Calculated properties

gaseous Ti(SiH2F)F3
functional: ωB97X-D3(BJ)
magnitude of the dipole moment: 1.11 D

MoO$_2$Br$_2$(a) → MoO$_2$Br(a) + Br(a) on the Mo(110) surface with a preadsorbed oxygen density of 10.7 atoms/nm², 1.12 nm² surface supercell
functional: harmonic transition-state theory on rev-vdW-DF2
remark: this method missed its lab check on clean surfaces' barriers; the layer has a lower arrangement that the search missed; the barrier may be too high, as the path starts above the reactants' lowest state; the layer rearranges into a higher form than its reference, and a lower one may exist
log10 of the unblocked reaction probability per gas-surface encounter at 300 °C (no blocking by the layer): 0.0

monoclinic ZrO2 (P21/c), F on O's site, charge 0, spin 1/2, on the O site with 3 Zr at a mean 2.09 Å, about C1 symmetry, nucleus: F with 3 Zr at 2.19 to 2.28 Å and 1 O at 2.49 Å, part of the defect, 2.22 Å from the atom with the most spin
functional: DD-PBE0 on HSE06 geometries
a$_{iso}$(¹⁹F): 5.91 MHz
¹⁹F axial hyperfine parameter (A∥ − a$_{iso}$)/2: 6.51 MHz
spin-up minus spin-down electron count in the atom's Voronoi cell: 0.011 electrons

LuNiPb intermetallic (No. 189), relaxed using the r2SCAN functional
functional: HSE06 hybrid DFT
areal ballistic conductance for transport normal to the (0001) plane: 0.512 ×10¹⁵ S/m²
areal ballistic conductance for transport normal to the (10$\bar{1}$0) plane: 0.172 ×10¹⁵ S/m²
areal ballistic conductance for transport normal to the (11$\bar{2}$0) plane: 0.168 ×10¹⁵ S/m²
areal ballistic conductance for transport normal to the (10$\bar{1}$1) plane: 0.462 ×10¹⁵ S/m²

Rh self-diffusion along the coincidence interface of Rh(111) with Si-terminated 3C-SiC(111), surface cell ratio 4:3, misorientation 30°, ε1 = 0.7% and ε2 = 0.7% in SiC
functional: r2SCAN meta-GGA
remark: this method missed its lab check; an idealized interface; may depend on the cell's width
vacancy migration barrier along [$\bar{1}$01] (Rh vacancy): 1.63 eV
vacancy migration barrier along [1$\bar{2}$1] (Rh vacancy): 1.63 eV

the gas-phase ligand exchange RhCl(CO)2 + Al(CH3)3 → Rh(CH3)(CO)2 + Al(CH3)2Cl
functional: r²SCAN-D4//ωB97X-D3(BJ)
remark: not checked against measurements
enthalpy change from reactants to products at 298 K: -33.1 kJ/mol

NH$_2$ adsorbed on the Rh(111) surface precovered with 4.0 × 10^14 NH/cm², 1.01 nm² surface supercell
functional: rev-vdW-DF2
remark: this method missed its lab check on clean surfaces
formation energy relative to NH$_3$(g) and H$_2$(g): -0.24 eV
adsorption energy penalty vs. the clean surface (positive = weaker binding): 0.24 eV

splitting of surface-bound SiH$_4$ into surface-bound SiH$_3$ and H on the Ni/Si-terminated (111) face of NiSi already carrying 2.6 adsorbed silicon atoms per square nanometer, 1.16 nm² surface supercell
functional: rev-vdW-DF2
remark: not checked against measurements
energy of reaction with all species adsorbed separately: -0.74 eV

free-electron attachment to gas-phase Ga(NH$_3$) producing the atomic gallium anion and neutral NH$_3$
functional: B2GP-PLYP-D3(BJ)//ωB97X-D3(BJ)
remark: not checked against measurements; an atom's spin-orbit lowering may be too small
thermochemical reaction threshold ΔE(0 K): 0.18 eV

I2 stacking fault on (0001) in a random wurtzite Al0.833B0.167N alloy, without solute segregation
functional: r2SCAN meta-GGA
rigid-body expansion along the fault-plane normal: 0.063 Å

tantalum nitride (TaN) (No. 187), structure type WC, uniaxial strain ⊥ (0001), laterally clamped
functional: r2SCAN meta-GGA
E$_{strain}$ at tensile strain ε = 1.2%: 4.0 meV atom⁻¹
E$_{strain}$ at tensile strain ε = 3%: 24.5 meV atom⁻¹
E$_{strain}$ at tensile strain ε = 6%: 92.7 meV atom⁻¹
E$_{strain}$ at tensile strain ε = 9%: 197.7 meV atom⁻¹
E$_{strain}$ at tensile strain ε = 12%: 333.6 meV atom⁻¹

iPr-dad adsorbed on Al/Ni-terminated NiAl(110), iPr-dad: 1,4-diisopropyl-1,4-diazabutadiene
functional: rev-vdW-DF2
ΔZPVE on adsorption: 0.03 eV
Bader charge on the adsorbate (net): -1.28 e
ΔWF on adsorption, 1.64 nm² per adsorbate: -0.75 eV
harmonic ν$_{max}$ of the adsorbate: 3014 1/cm

tetragonal HfO$_2$ (P42/nmc), in-plane cell vectors of the polar phase's (011) plane scaled by -1% biaxial strain, own orientation of lowest energy
functional: HSE06 on r²SCAN+rVV10 geometries
remark: not checked against measurements; the tetragonal cell is distorted, and is tetragonal only on average
HOMO energy relative to the polar Pca2_1 film, anion-aligned: -0.11 eV
CBM relative to the polar Pca21 film's CBM, anion-aligned: -0.47 eV

fourth intermediate in the aqueous cleavage of the Si-N bond of Si(OSiH3)(NH2)2-NHSiH3 (a cluster model of silicon oxynitride) by HF with H3O⁺, 3 further explicit waters, etchant at 1 mol/L, its parts already together, associative path; at this point: adduct
functional: ωB97M-V/SMD//B3LYP-D4
Wiberg bond index (WBI) for the Si-N bond to the departing group: 0.63
intrinsic atomic orbital partial charge on the central silicon atom: 1.80 e
q$_{IAO}$(leaving N): -1.15 e
WBI of the newly formed Si–F bond: 0.50

reaction HfCpN* → HfN* + (Cp)* on Hf/N-terminated HfN(100)
functional: harmonic transition-state theory on RPBE//rev-vdW-DF2
remark: the program warned about an electronic state; DFT didn't follow the whole path
log10(k$_1$/s⁻¹), forward step, T = 200 °C: -0.3
log10(k$_1$/s⁻¹), forward step, T = 300 °C: 1.9
log10(k$_1$/s⁻¹), forward step, T = 400 °C: 3.5
log10 of the site-normalized backward rate constant in s⁻¹ at unit coverages, 300 °C: 7.9

indium phosphide (InP), Mg interstitial migration, path: the lowest for long-range travel, charge +2
functional: DFT (PBEsol)
remark: the same calculation in r2SCAN missed its lab check
pressure derivative of the migration barrier, dE_m/dP: 2.1 Å^3
slope of migration energy vs. tensile biaxial strain in the (001) plane: -8 meV/%
(∂E$_m$/∂ε)_min over orientations, uniaxial stress along [110], tension positive: -15 meV/%
maximum strain derivative of the migration barrier over orientations, uniaxial stress along [110] (tensile strain positive): 7 meV/%

zinc-blende-type AlN alloyed with La at a cation fraction of 16.7%, zero stress, one Al$_{40}$La$_8$N$_{48}$ special quasirandom structure (SQS)
functional: DFT-LDA
remark: not checked against measurements
energy referenced to the wurtzite polymorph: -45.2 meV per formula unit

wurtzite ZnO containing 8.33 at.% calcium relative to total cations, cell and ions relaxed to zero stress, one Zn$_{44}$Ca$_4$O$_{48}$ SQS cell, single ferroelectric domain
functional: HSE06 hybrid DFT
remark: not checked against measurements
elastic stiffness C$_{11}$: 200 GPa
elastic stiffness C$_{12}$: 116 GPa
elastic stiffness C$_{13}$: 103 GPa
elastic stiffness C$_{33}$: 187 GPa
elastic stiffness C$_{44}$: 41 GPa

decomposition of chemisorbed or physisorbed Al(CH$_2$CHCH$_2$)I to surface-bound Al(CH$_2$CHCH$_2$) and I on Al/Rh-terminated RhAl(110)
functional: RPBE//rev-vdW-DF2
remark: this method puts whole depositions too far uphill
energy of reaction with all species adsorbed separately: -0.52 eV

decomposition of surface-bound CH$_3$C(CH$_3$)O to surface-bound CH$_3$C(CH$_2$)O and hydrogen adatom on Ru(0001)
functional: r²SCAN+rVV10//rev-vdW-DF2
remark: not checked against measurements
energy of reaction with all species adsorbed separately: -0.74 eV

Ir_Ru defect 1.3 Å beneath the Al-terminated (100) surface of RuAl
functional: r²SCAN+rVV10 on rescaled rev-vdW-DF2 geometries
remark: the same calculation in rev-vdW-DF2 missed its lab check on pure metals; reference state: run without spin, though it may be magnetic
E$_{seg}$ (vs. equivalent site 4.3 Å deep, negative when this site is preferred): 0.25 eV

methylated a-SiO$_2$ slab modeling SiOCH, bearing 2.8 Si-CH$_3$ groups and 1.4 OH groups per nm², reaction O-H* + Ru(C6H6)(chd) → O-Ru(C6H6)(chd·H)* (Ru(C6H6)(chd) = (benzene)(1,3-cyclohexadiene)ruthenium) at a full inhibitor layer of bis(dimethylamino)dimethylsilane (bound by SiMe2(NMe2)2 + H* → SiC4H12N* + C2H7N; 0.7 per nm²), 1.45 nm² surface unit cell
functional: r²SCAN+rVV10
remark: a spectator ligand has slipped on or left its metal; one patch of a glass that a learned potential made; the slab may have a lower form
TS bond length of the reacting H–C pair: 1.49 Å
TS bond length of the reacting Ru–O pair: 2.24 Å
TS bond length of the reacting O–H pair: 1.36 Å
TS bond length of the reacting Ru–C pair: 2.18 Å

freestanding Hf$_{0.5}$Zr$_{0.5}$O$_2$ membrane with ($\bar{1}$11) faces and 8 cation layers, derived from the monoclinic P21/c polymorph, layered Hf/Zr ordering, 4 adsorbed H$_2$O per face, 44 Å² surface cell
functional: r²SCAN+rVV10
remark: this method missed its lab check
surface energy per unit area (mean of both faces, relative to the crystal and free H2O at 0 K): -0.40 J/m²
total-energy change on adsorption per H$_2$O added to the pristine slab (negative if stabilizing): -1.253 eV

Si$_2$CN$_4$ (No. 41), B substituting for C
functional: r²SCAN with HSE06 band edges
remark: a further charge may be stable; this method missed its lab check
maximum stable charge state, q$_{max}$: 0.00 e
lowest value of q among the stable charge states: -1 e

gaseous Nb(NtBu)(NEt2)⁻, doublet, anion of: (tert-butylimido)(diethylamido)niobium
functional: ωB97M-V//ωB97X-D3(BJ)
remark: a ground state's spin is unsure; spin-contaminated
change in electronic energy from doublet to quartet: 0.04 eV

tungstenite (WS$_2$) (No. 194), H interstitial defect complexed with a H interstitial defect, 2H polytype, at the measured lattice, charge 0, atom: S with 3 W at 2.38 to 2.40 Å, 2.1 Å from the defect
functional: HSE06 ΔSCF on r²SCAN geometries
remark: such values missed their lab check, which had only other elements
S 2p core-level binding energy shift from the defect-free crystal: 0.07 eV

the gas-phase dissociative ionization e⁻ + Ru(EtCp)(CO) → Ru(EtCp) + CO⁺ + 2 e⁻
functional: B2GP-PLYP-D3(BJ)//ωB97X-D3(BJ)
remark: not checked against measurements
thermochemical reaction threshold ΔE(0 K): 16.57 eV

clean copper (111) surface, reaction HfCp(NMe2)3 → C11H22HfN3* + H* (by C-H scission; HfCp(NMe2)3 = (cyclopentadienyl)tris(dimethylamido)hafnium) at a full inhibitor layer of pyrrole (bound by pyrrole → C4H4N* + ½ H2; 4.0 per nm²), in-plane cell area 1.48 nm², pressure of the gas 10 Pa
functional: transition-state theory on optB88-vdW//r²SCAN+rVV10
remark: not checked against measurements; an unconfirmed saddle; the inhibitors move aside, over an unknown barrier; with estimated vibrations
Arrhenius E$_a$ of the reaction from the adsorbed state at 250 °C: 0.91 eV
log10 of the first-order rate constant for reaction of the adsorbed species, in s⁻¹, at 250 °C: 4.0
log10 of the reaction probability per impingement at T = 250 °C: -5.3

metathesis reaction MoF$_6$ + SiH$_2$Cl$_2$ → MoClF$_5$ + SiH$_2$ClF in the gas phase
functional: ωB97M-V//ωB97X-D3(BJ)
remark: not checked against measurements
enthalpy change from reactants to products at 298 K: -10.0 kJ/mol
ΔG$_r$ at 1 bar and 100 °C: -17.0 kJ/mol
ΔG$_r$ at 1 bar and 200 °C: -18.8 kJ/mol
ΔG$_r$ at 1 bar and 300 °C: -20.6 kJ/mol
ΔG$_r$ at 1 bar and 400 °C: -22.3 kJ/mol

N occupying the oxygen site in amorphous 3:1:2 In-Ga-Zn oxide, on O site, pre-defect bond distances to Ga/In/In = 1.80/2.07/2.24 Å
functional: r2SCAN meta-GGA
remark: a learned potential made the glass; not checked against measurements, and a related check on crystals missed; a single hole may be bound too weakly; one site in one model
donor ionization energy (1+/0): 0.09 eV
E$_c$ − ε(0/1−): 0.19 eV
ε(1+/0) − E$_v$: 1.06 eV
acceptor ionization energy (0/1−): 0.95 eV

reactant complex of the gas-phase reaction Al(CH3CH(CH3)O)(CH3)2 + cyclo[NHSiH2NHSiH2] → Al(NHSiH2NHSiH2OCH(CH3)2)(CH3)2, singlet; second reactant: a molecular model of a silazane ring of two Si; surface modeled: silicon nitride
functional: ωB97X-D3(BJ)
remark: a structure keeps a stray imaginary mode
entropy relative to the separated reactants at 298 K and 1 bar: -197.1 J/(mol K)

SnNb$_2$C MAX phase (No. 194)
functional: r2SCAN meta-GGA
remark: not checked against measurements
closed electron pocket share of the Fermi surface area: 19 %
open Fermi surface sheets as a percentage of total Fermi surface area: 81 %